Calculated properties

AlMe2(OiPr) adsorbed on bare monoclinic HfO2(001), coverage 0.95 per nm², reacted: split into AlC4H10O (on Hf and O) and CH3 (on Hf), 1 Al-C bond opened; rev-vdW-DF2//r2SCAN+rVV10 (remark: not checked against measurements; counts from the monomer, though the vapour can be largely dimers; the surface is metastable, as it has a lower form; other products may be lower); adsorption energy with surface reaction, referenced to the gas-phase molecule (exothermic negative) -3.95 eV
hydroxylated wurtzite ZnO(0001) (5.6 bridging OH per nm²) with adsorbed HCOOH, coverage 0.92 per nm², reacted: split into OH (on Zn) and CHO (on O and Zn), 1 C-O bond opened; ωB97M-V//r2SCAN+rVV10 (remark: not checked against measurements; the slab has an unscreened polarization field; other products may be lower); adsorption energy with surface reaction, referenced to the gas-phase molecule (exothermic negative) -2.10 eV